Simulation summary

When Ti$_{3}$Sn$_{2}$N$_{5}$ in C2/m (-3% (010) biaxial strain, out-of-plane dimension fixed) is calculated with r2SCAN meta-GGA, the mean NN distance is 2.017 Å, the smallest first-neighbour distance of tin is 2.085 Å and the largest Sn–ligand distance in the first coordination shell is 2.304 Å. We ran r2SCAN meta-GGA on Sc3Ir2Hg3 in P-62m (on the lattice of Sc3Ir2Ag3) and found that its mean NN distance is 2.772 Å and its average nearest-neighbor distance at the 12-coordinate Hg site is 3.031 Å. When In6AsSb5 in Pmm2 (on the lattice of Ga6AsSb5) is calculated with r2SCAN meta-GGA, the mean NN distance is 2.596 Å and the average nearest-neighbor distance at the 4-coordinate In site is 2.625 Å. We ran r2SCAN meta-GGA on Cu3Au-type PtCu$_{3}$ (+2% (110) biaxial strain, out-of-plane dimension fixed) and found that its mean NN distance is 2.606 Å, its smallest first-neighbour distance of platinum is 2.606 Å and its largest Pt–ligand distance in the first coordination shell is 2.658 Å. We ran r2SCAN meta-GGA on In$_{2}$Al$_{2}$NAs$_{3}$ in Pmm2 (+2% [001] uniaxial strain, lateral dimensions fixed) and found that its mean NN distance is 2.269 Å, its smallest first-neighbour distance of aluminum is 1.911 Å and its largest Al–ligand distance in the first coordination shell is 1.911 Å. When Ni$_{3}$S in C2/m (strained +1.8% in shear between [010] and [100]) is calculated with r2SCAN meta-GGA, the mean NN distance is 2.191 Å, the smallest first-neighbour distance of sulfur is 2.168 Å and the largest S–ligand distance in the first coordination shell is 2.492 Å. We ran r2SCAN meta-GGA on HfPdP in P$\bar{6}$2m (cell parameters taken from HfPdAs) and found that its mean NN distance is 2.530 Å and its mean radius of the first coordination shell around the phosphorus site is 2.586 Å. We ran GGA-PBEsol on ordered Hf$_{0.5}$Ti$_{0.5}$ZrPtSi$_{3}$ in Cm (cell parameters taken from HfTiZr$_{2}$Ni$_{2}$Si$_{6}$) and found that its mean NN distance is 2.555 Å and its average nearest-neighbor distance at the 10-coordinate Pt site is 2.738 Å. When NiAu3In in I4mm (+2% biaxial strain in the (100) plane, other dimensions held) is calculated with r2SCAN meta-GGA, the mean NN distance is 2.785 Å, the smallest first-neighbour distance of gold is 2.661 Å and the largest Au–ligand distance in the first coordination shell is 3.337 Å. We ran GGA-PBEsol on Ir7Al in I4/mmm (on the lattice of Ni7Al) and found that its mean NN distance is 2.457 Å and its average nearest-neighbor distance at the 12-coordinate Ir site is 2.469 Å. We ran GGA-PBEsol on RbCeS$_{2}$ in R$\bar{3}$m (strained +4.5% in shear between [11$\bar{2}$0] and [0001]) and found that its mean NN distance is 2.915 Å, its smallest first-neighbour distance of sulfur is 2.810 Å and its largest S–ligand distance in the first coordination shell is 2.843 Å. We ran HSE06 hybrid DFT on In$_{4}$Se$_{3}$ (tetraindium triselenide) in Pnnm (strained +1.8% in shear between [010] and [001]) and found that its mean NN distance is 2.714 Å, its smallest first-neighbour distance of indium is 2.639 Å and its largest In–ligand distance in the first coordination shell is 3.578 Å. We ran r2SCAN meta-GGA on Sr3Ga2As4 in C2/m (+1% uniaxial strain along [010], other dimensions held) and found that its mean NN distance is 2.654 Å, its smallest first-neighbour distance of arsenic is 2.405 Å and its largest As–ligand distance in the first coordination shell is 2.652 Å. When HfAg in P4/nmm (strained +0.75% in shear between [100] and [001]) is calculated with r2SCAN meta-GGA, the mean NN distance is 2.869 Å, the smallest first-neighbour distance of silver is 2.845 Å and the largest Ag–ligand distance in the first coordination shell is 3.465 Å. We ran HSE06 hybrid DFT on zinc-blende beryllium telluride (strained +2.25% in shear between [110] and [001]) and found that its mean NN distance is 2.424 Å, its smallest first-neighbour distance of tellurium is 2.424 Å and its largest Te–ligand distance in the first coordination shell is 2.452 Å. We ran HSE06+D3 on InSbS$_{3}$ in Cmc2$_{1}$ (cell parameters taken from InSbSe$_{3}$) and found that its mean NN distance is 2.619 Å and its mean radius of the first coordination shell around the sulfur site is 2.774 Å. When H$_{4}$MnO$_{2}$F$_{2}$ in C2/m (cell parameters taken from H$_{4}$CuO$_{2}$F$_{2}$) is calculated with r2SCAN+rVV10, the mean NN distance is 1.215 Å and the average nearest-neighbor distance at the 4-coordinate Mn site is 2.024 Å. We ran r2SCAN meta-GGA on Ni$_{2}$CuIn$_{4}$ in R$\bar{3}$m (cell parameters taken from Ni$_{2}$CuSn$_{4}$) and found that its mean NN distance is 2.552 Å and its mean radius of the first coordination shell around the indium site is 2.838 Å. We ran HSE06 hybrid DFT on Li$_{2}$TlAsS$_{4}$ in I$\bar{4}$2m (+1.5% (100) biaxial strain, out-of-plane dimension fixed) and found that its mean NN distance is 2.397 Å, its smallest first-neighbour distance of thallium is 3.194 Å and its largest Tl–ligand distance in the first coordination shell is 3.467 Å. When Nb$_{3}$Au in P4/nmm (cell parameters taken from Nb$_{3}$Cu) is calculated with r2SCAN meta-GGA, the mean NN distance is 2.771 Å and the average nearest-neighbor distance at the 14-coordinate Au site is 2.953 Å. We ran HSE06 hybrid DFT on HgAs2 in Pna21 (on the lattice of ZnAs2) and found that its mean NN distance is 2.379 Å and its average nearest-neighbor distance at the 4-coordinate Hg site is 2.536 Å. We ran r2SCAN meta-GGA on Mo$_{3}$Co$_{4}$Sn$_{2}$ in P$\bar{3}$m1 (strained +2.25% in shear between [1$\bar{1}$00] and [0001]) and found that its mean NN distance is 2.616 Å, its smallest first-neighbour distance of molybdenum is 2.613 Å and its largest Mo–ligand distance in the first coordination shell is 3.094 Å. We ran r2SCAN meta-GGA on IrCo$_{2}$Pt$_{2}$ in P4/n (cell parameters taken from IrCo$_{2}$Ni$_{2}$) and found that its mean NN distance is 2.440 Å and its average nearest-neighbor distance at the 12-coordinate Pt site is 2.594 Å. We ran HSE06 hybrid DFT on beta-trilithium tantalate (-3% [100] uniaxial strain, lateral dimensions fixed) and found that its mean NN distance is 1.959 Å, its smallest first-neighbour distance of lithium is 1.997 Å and its largest Li–ligand distance in the first coordination shell is 2.222 Å. We ran r2SCAN meta-GGA on PdAu in R-3m (+3% biaxial strain in the (11-20) plane, other dimensions held) and found that its mean NN distance is 2.855 Å, its smallest first-neighbour distance of gold is 2.855 Å and its largest Au–ligand distance in the first coordination shell is 2.920 Å. We ran r2SCAN meta-GGA on ordered LuAs0.5Sb0.5 in R-3m (lattice fixed to that of Y2AsSb) and found that its mean NN distance is 2.975 Å and its average nearest-neighbor distance at the 6-coordinate Lu site is 3.010 Å. When La2Au6Tl in P-3m1 (on the lattice of La2Au6Al) is calculated with r2SCAN meta-GGA, the mean NN distance is 2.861 Å and the average nearest-neighbor distance at the 6-coordinate Tl site is 2.764 Å. When Ta4SnC2Se in P-6m2 (+3% uniaxial strain along [1-100], other dimensions held) is calculated with r2SCAN meta-GGA, the mean NN distance is 2.375 Å, the smallest first-neighbour distance of carbon is 2.199 Å and the largest C–ligand distance in the first coordination shell is 2.246 Å. We ran r2SCAN+D3(BJ) on Pt4S3Se3Te2 in Cm (+5.4% shear strain between [100] and [010]) and found that its mean NN distance is 2.485 Å, its smallest first-neighbour distance of tellurium is 2.633 Å and its largest Te–ligand distance in the first coordination shell is 2.667 Å. We ran GGA-PBEsol on ordered CdS$_{0.5}$Se$_{0.25}$Te$_{0.25}$ in P3m1 (-3% [0001] uniaxial strain, lateral dimensions fixed) and found that its mean NN distance is 2.555 Å, its smallest first-neighbour distance of cadmium is 2.501 Å and its largest Cd–ligand distance in the first coordination shell is 2.769 Å. When LiH$_{2}$I in P2$_{1}$/m (+1.5% (001) biaxial strain, out-of-plane dimension fixed) is calculated with rev-vdW-DF2, the mean NN distance is 1.786 Å, the smallest first-neighbour distance of hydrogen is 0.766 Å and the largest H–ligand distance in the first coordination shell is 0.766 Å. When ZrAu$_{2}$Al in P6$_{3}$/mmc (-2.4% (0001) biaxial strain, out-of-plane dimension fixed) is calculated with r2SCAN meta-GGA, the mean NN distance is 2.673 Å, the smallest first-neighbour distance of zirconium is 2.858 Å and the largest Zr–ligand distance in the first coordination shell is 2.965 Å.